Simulation summary

Formula & Case & Method & Remark & Quadrupole coupling C_Q of ¹⁷O [MHz] & Field-gradient asymmetry η \\
\hline
a-InGaZnO$_4$ (low density, 5.53 g/cc) & O atom (of a hydroxyl; neighbours Ga at 1.95 Å (which has 4 O), Zn at 2.19 Å (4 O), In at 2.39 Å (6 O); H at 0.972 Å; 0.97 Å from the defect) at interstitial H (charge -1; as a hydroxyl; nearest metals In at 2.5 Å, Ga at 2.5 Å, Ga at 2.6 Å, Zn at 2.6 Å and In at 3.1 Å) & LAK on r²SCAN geometries & such values missed their lab check; a learned potential made the glass; metals trap two of the electrons, and in HSE06 such forms are almost never as stable as charge +1; includes a lasting rearrangement of the glass & -6.29 & 0.32 \\